DFT results

cubic MnRhCoSi [F4̄3m], -2% (001) biaxial strain | DFT-PBEsol | net spin moment: 1.25 μB per atom
tetragonal CuFeBi [P4/nmm] | vdW-DF-C09 | net spin moment: 0.81 μB per atom